Calculated properties

crystal & space group & functional & largest local magnetic moment (spin contribution) [Bohr magnetons] \\
\hline
NiGeO$_3$ & R-3 & r2SCAN+rVV10 & 1.685 \\